Q: What does HSE give for Mo at an interstitial site (Mo(i)) in 4H-SiC (minimum-energy configuration at every charge state) (remark: not checked against measurements)?
A: The change in defect formation energy at -1.5% volumetric strain under hydrostatic deformation, charge state 0 is 309 meV, the change in defect formation energy at +1.5% volumetric strain under hydrostatic deformation, charge state 0 is -296 meV, the formation enthalpy change of the defect in charge state 0 with -2% equibiaxial strain in the (001) plane is 1074 meV, the formation enthalpy change of the defect in charge state 0 with +2% equibiaxial strain in the (001) plane is -998 meV, the formation enthalpy change of the defect in charge state 0 with uniaxial loading along [100] to -1% strain, preferred orientation is 205 meV and the formation enthalpy change of the defect in charge state 0 with uniaxial loading along [100] to +1% strain, preferred orientation is -205 meV.